{"compound": "Hf3Co", "space_group": "Cmcm", "system": "neutral Hf vacancy (15-fold site), 24-atom cell", "method": "DFT-r2SCAN", "remark": "doubtful: a label or description may not fit the structure that was computed", "average outward movement of the atoms coordinating the defect site [Å]": -0.013}
{"compound": "orthorhombic ScSe₅", "space_group": "Cmcm", "system": "2D form, layer number N = 1", "method": "HSE06+D3(BJ)", "remark": "doubtful", "workfunction [eV]": 5.8}
{"compound": "hexagonal Mg₃Y₃Pt₂Al", "space_group": "P6̄2m", "system": "(101̄0) face, 6.4 Å thick", "method": "DFT-HSE06", "calculated energy gap [eV]": 0.0}
{"compound": "tetragonal Rb₂PdF₅", "space_group": "P4/mmm", "system": "neutral Fᵢ center, 32-atom supercell", "method": "DFT-PBEsol", "remark": "doubtful: the average over energy may be far from the value at the Fermi level itself, and can even change the other way", "average DOS within approximately ±0.4 eV of the Fermi level [states/eV per atom]": 0.217}
{"compound": "rock-salt ScS", "space_group": "Fm3̄m", "system": "Mn(Sc) center, 1 of 16 replaced", "method": "r²SCAN+rVV10", "ΔE_sub [eV]": 2.2}
{"compound": "hexagonal CuIn", "space_group": "P6₃/mmc", "system": "Cd(In) center, 1 of 12 replaced", "method": "N12", "remark": "doubtful: it includes the strain energy of another functional's geometry", "ΔE_sub [eV]": 0.0}
{"compound": "YPtGa4", "space_group": "Cmcm", "method": "GAM", "remark": "doubtful: it includes the strain energy of another functional's geometry", "formation energy from the elements [eV per atom]": -0.6}
{"compound": "hexagonal Co₃PtNi₃", "space_group": "P6₃/m", "system": "(0001) face, 8.2 Å thick", "method": "DFT-PBEsol", "average DOS within approximately ±0.2 eV of the Fermi level [states/eV per atom]": 1.211, "spin polarization near E_F [%]": -77.69, "max. atomic spin moment m_s [μB]": 1.868}
{"compound": "monoclinic ScZr₅N₆", "space_group": "C2/m", "system": "O(N) center (site 1 of 2), 1 of 18 replaced", "method": "SevenNet-l3i5 (machine-learned potential)", "ΔE_sub [eV]": -1.6}
{"compound": "BaIrIn2", "space_group": "R3m", "system": "Zn substituting for In (site 2 of 2), 1 in 16", "method": "DFT-r2SCAN", "average DOS within approximately ±0.4 eV of the Fermi level [states/eV per atom]": 0.536}
{"compound": "tetragonal La₂H₅", "space_group": "I4₁/amd", "method": "DFT (LDA)", "average DOS within approximately ±0.4 eV of the Fermi level [states/eV per atom]": 0.189}
{"compound": "tetragonal BeCdSn₂As₄", "space_group": "I4̄", "system": "(100) face, 11.6 Å thick", "method": "DFT-HSE06", "ionization energy [eV]": 5.0}